First-principles data

Mo3Al [Pm-3n], Si on Mo's site | r²SCAN (remark: not checked against measurements) | formation energy above that of the most favorable Si site, at the Mo-rich extreme where the formation energy of a native defect falls to zero: 3.41 eV | formation energy above that of the most favorable Si site, at the Al-rich extreme where the formation energy of a native defect falls to zero: 0.65 eV | formation energy relative to the most stable Si site, at the midpoint of the chemical potential range: 2.03 eV
Al3Zr [I4/mmm], Si on Al's site, the 4e Al site, D023 structure | r²SCAN (remark: not checked against measurements) | formation energy above that of the most favorable Si site, at the Al-rich extreme where the formation energy of a native defect falls to zero: 0.00 eV | formation energy above that of the most favorable Si site, at the Zr-rich extreme where the formation energy of a native defect falls to zero: 0.00 eV | formation energy relative to the most stable Si site, at the midpoint of the chemical potential range: 0.00 eV
trigonal Ni₂Al₃ [P3̄m1, no. 164], Si dopant on an Al site, aluminum site, Wyckoff 1a | GGA-PBEsol (remark: not checked against measurements) | formation energy above that of the most favorable Si site, at the Ni-rich extreme where the formation energy of a native defect falls to zero: 0.00 eV | formation energy above that of the most favorable Si site, at the Al-rich extreme where the formation energy of a native defect falls to zero: 0.03 eV | formation energy relative to the most stable Si site, at the midpoint of the chemical potential range: 0.00 eV